amorphous Si3N4 with 4.3 NH2 and 4.3 NH per nm², etch step (*N)3SiF + HCl(g) → (*N)2SiClF + *NH (HCl breaking the Si-N back bond), at the Si that starts bonded to F at 1.61, N at 1.74, N at 1.74 and N at 1.75 Å, whose 1.74 Å bond breaks, 1.16 nm² cell; HSE06-D3(BJ)//r²SCAN+rVV10 with a CCSD(T) cluster correction (remark: not checked against measurements; a proton is already shared or passed in the adsorbed state; one patch of a glass that a learned potential made; one site of one small amorphous model; the surface is metastable, as it has a lower form); E_ads of the reactant (negative if bound) -0.92 eV
CH3CH2I adsorbed on the (111) face of rhodium already covered with 1.9 cyclopentadienyl ligands per square nanometer, cell cross-section 1.57 nm^2; rev-vdW-DF2 (remark: this method missed its lab check on clean surfaces); adsorption energy E_ads (negative = bound) -1.13 eV
W vacancy near the interface of amorphous HfO2 on monolayer WS2, interface 2, 3.1 Å into the single-layer WS2, bonded to 6 S; HSE06+D3(BJ) (remark: one site in one model; the carrier is trapped on other atoms nearby); total spin magnetic moment (q = -1) 1 μB; shortest S–S internuclear distance across the vacancy with defect charge q = -1 3.05 angstrom; max. Hirshfeld spin per atom (W, q = -1) 0.28 μB
fluorinated rutile TiO2(110), with 5.2 terminal F and 5.2 bridging F per nm², band of the Ti-F stretch of F bonded to Ti (one mode per cell), supercell cross-section 1.1 nm²; rev-vdW-DF2 (remark: such values missed their lab check in r2SCAN+rVV10; one of several forms of this termination); harmonic vibrational wavenumber ν̃ 744 cm-1
a-SiO2 with OH:Si = 1:6 (Si36O75H6 cell), reaction Si-O + HBr → Si-Br + H-O of one molecule with one Si-O bond, in the final state of the reaction at Si in 4-fold O coordination, cleaving a typical 1.61 Å bond to O that linked 2 Si at an angle of 170°; r²SCAN+rVV10 (remark: the glass is a bond-switching model; the attacked bond doesn't fully break); d(Si–O) between the attacked and leaving atoms 2.02 angstrom; Si···Br separation of the attacked centre and the guest molecule's Br 2.31 angstrom; r(Br_mol···H_transferred) 3.74 angstrom; distance of the transferred hydrogen atom from the leaving oxygen atom 1.00 angstrom
gas-phase dissociative attachment (e + GeCl4(NH3) → NH3 + GeCl4⁻); CCSD(T)//ωB97X-D3(BJ) (remark: not checked against measurements); 0 K thermochemical threshold energy -1.65 eV
gas-phase reaction of the rhodium amidinate complex Rh(Me-amd)(CO)2 with atomic chlorine to form Rh(CH3NC(CH2)NCH3)(CO)2 and HCl, Me-amd: N,N'-dimethylacetamidinate; ωB97X-D3(BJ); q_Hirshfeld(Rh) in product 1 0.22 e; new Cl–H bond length in the second product 1.28 angstrom; Mayer bond order of the new Cl-H bond in the second product 0.99; charge on the chlorine centre in the second product by Hirshfeld partitioning -0.13 e
w-AlN, Li-for-Al substitution (Li_Al), charge -1, spin 1/2, about C3v symmetry, nucleus: Al with 4 N at 1.82 to 1.92 Å, 3.77 Å from the atom with the most spin, mean of 6 alike; r²SCAN on HSE06 geometries (remark: the isotropic part lacks core polarization); ²⁷Al isotropic hyperfine coupling constant -2.24 MHz; ²⁷Al dipolar hyperfine coupling b (A_∥ = a_iso + 2b) 0.30 MHz
reaction AlH(iPr-amd)* → AlH* + iPr-amd* on Al-terminated Ni2Al3(10-11), iPr-amd: N,N'-diisopropylacetamidinate; harmonic transition-state theory on optB88-vdW//rev-vdW-DF2 (remark: the same calculation in rev-vdW-DF2 missed its lab check on barriers); 200 °C forward rate constant, log10(k/s⁻¹) -1.1; 300 °C forward rate constant, log10(k/s⁻¹) 1.5; 400 °C forward rate constant, log10(k/s⁻¹) 3.3; log10 of the reverse rate coefficient in s⁻¹ per surface site at 300 °C, for unit coverages of the reacting species -0.4
O interstitial near the Al2O3/GaN(0001) interface, 5.9 Å into the GaN from interface 1, the Ga face, (0001), of GaN against Al2O3, bonded to 4 Ga at charge +2, bonded to 3 Ga + 1 N at charge 0; HSE06 (remark: one site in one model; includes a wider rearrangement of the stack; the defect moves or rebonds away from this site; this method missed its lab check); defect effective U parameter centered on charge state +1 0.06 eV
loss of SiH3 from adsorbed SiH3N(CH3)2, giving N(CH3)2* and SiH3*, on Si-terminated Mo3Si(110) already carrying 3.0 CO per nm², cell cross-section 1.35 nm^2; harmonic transition-state theory on optB88-vdW//rev-vdW-DF2 (remark: the same calculation in rev-vdW-DF2 missed its lab check on clean surfaces' barriers; may be too fast, as any rise to the separated fragments isn't counted); 200 °C forward rate constant, log10(k/s⁻¹) -2.3; 300 °C forward rate constant, log10(k/s⁻¹) 0.4; 400 °C forward rate constant, log10(k/s⁻¹) 2.4; log₁₀ of the reaction probability per gas-surface collision at 300 °C, without blocking by the layer -0.5
a-In-Zn-O (cation ratio In:Zn = 2:1), O atom (bonded to 3 In and 1 Zn; 3.14 Å from the defect) at interstitial H (charge +1; as a hydroxyl; nearest metals In at 2.6 Å, In at 2.7 Å, In at 3.0 Å, In at 3.1 Å and In at 3.1 Å); LAK on r²SCAN geometries (remark: such values missed their lab check; a learned potential made the glass; includes a lasting rearrangement of the glass; the sign means little, as η is near 1); ¹⁷O quadrupolar coupling constant C_Q -1.92 MHz
SiO2(101) (α-cristobalite, 4.9 single silanols/nm²), band of the antisymmetric C-H stretch of CH3 bonded to N (the 2nd highest in wavenumber of 3 such; 3 modes per cell) at the reacting site after the step Hf-O-H* + SiH(NMe2)3 → Hf-O-SiH(NMe2)2* + HNMe2 (earlier: HfCl4 binds at O-H and loses Cl as HCl, then H2O replaces the grafted group's Cl with OH, releasing HCl (three times)), supercell cross-section 1.6 nm²; r²SCAN+rVV10 (remark: the product may have lower forms); average bond length for the stretching mode 1.096 angstrom; Cartesian interatomic force constant along the bond 29.1 eV/Å²
amorphous In-Ga-Zn-O (In:Ga:Zn = 2:3:1), O atom (of those within 4 Å) whose 1s level changes most at an O vacancy (charge 0); LAK with a full core hole on r²SCAN geometries (remark: such values missed their lab check; a learned potential made the glass; some sites may ionize in a larger cell; some sites include a lasting rearrangement of the glass); mean change in the oxygen K-edge X-ray absorption onset energy of the same atom on introducing the defect (32 sites) -0.24 eV; O K-edge absorption onset shift relative to the same atom without the defect, minimum over 32 sites -1.20 eV; displacement of the oxygen K-edge absorption threshold energy from the same atom's defect-free value, maximum over 32 sites 0.54 eV; 1σ spread in the O K-edge onset shift across 32 sites 0.41 eV; site-averaged O K-edge onset shift ΔE_onset for O bonded to 2 In and 1 Ga (6 sites, relative to the same atom in the defect-free cell) -0.39 eV; mean O K-edge threshold shift with respect to the defect-free structure at the same site, 3 sites bonded to 2 In, 1 Ga and 1 Zn 0.20 eV
a shorted capacitor of tetragonal (P4mm) KNbO3 (001) between TiN(001) electrodes, 17 cation planes thick, ending in KO, rock-salt TiN strained to fit the film, started as one domain, polarity named as it started; PBEsol on r²SCAN+rVV10 geometries (remark: the same calculation in HSE06 missed its lab check; the electrode is strained by up to 6.0%; the film split into two opposed domains, so its polarization and field are only means; carriers spilled into the film in r2SCAN+rVV10, so barriers and fields reflect a pinned band edge, not the interface; rough, as the potential in the film isn't linear); n-type SBH (polarization away from the interface) -0.51 eV; electron barrier Φ_e at the interface with positive bound polarization charge -0.50 eV; depth of the valence-band maximum below the electrode Fermi level (P away from the interface) 2.03 eV; depth of the valence-band maximum below the electrode Fermi level (P toward the interface) 2.01 eV
aqueous acid attack by H3O⁺ on cluster-modeled ZnTe (Zn(OH)(H2O)2-TeH) with hydrolytic Zn-Te bond rupture, microsolvated by 3 additional H2O, c(etchant) = 1 mol/L, bond hydrolysis; PBE0-D3(BJ)/SMD//B3LYP-D4 (remark: this method missed its lab check; includes the metal's uptake of water; the metal may hold too few waters); ΔG of the reactant complex vs. separated reactants (25 °C) -42.2 kJ mol⁻¹; free energy barrier to Zn–Te bond breaking measured from the isolated reactants at 25 °C 8.0 kJ mol⁻¹; ΔG(separated reactants → product complex) at 25 °C -10.7 kJ mol⁻¹